Calculated properties

- (CH3)2NNH2* dissociation into N(CH3)2* and NH2* on Br-precovered Mo(110) (5.3 Br/nm²), slab area 1.12 × 10⁻¹⁴ cm² per cell: RPBE//rev-vdW-DF2 (remark: the layer rearranges into a higher form than its reference, and a lower one may exist) E_TS(covered) − E_TS(clean), both relative to the gas phase 1.13 eV
- reaction chd* → cyclo[CH2CHCHCHCHCH]* + H* on Ru(0001) precovered with 3.1 Me-amd per nm², 1.59 nm² cell, Me-amd: N,N'-dimethylacetamidinate, chd: 1,3-cyclohexadiene: RPBE//rev-vdW-DF2 (remark: it binds differently on the clean surface; the clean surface's cell may differ in width) E_TS(covered) − E_TS(clean), both relative to the gas phase 4.13 eV
- the reaction Ir(C2H4)2(Cp)* → Ir(C2H4)2* + (Cp)* on Ir(211) precovered with 5.5 H per nm², 1.82 nm² cell: RPBE//rev-vdW-DF2 (remark: the barrier may be far too high, as the path may not begin at the reactant's lowest pose; the clean surface was searched harder than the layer) E_TS(covered) − E_TS(clean), both relative to the gas phase 3.67 eV
- Rh(CH2CHCH2)3* dissociation into Rh(CH2CHCH2)2* and CH2CHCH2* on O-precovered Rh(211) (7.9 O/nm²), slab area 1.78 × 10⁻¹⁴ cm² per cell: RPBE//rev-vdW-DF2 (remark: it binds differently on the clean surface; the clean surface's value is doubtful) E_TS(covered) − E_TS(clean), both relative to the gas phase 2.47 eV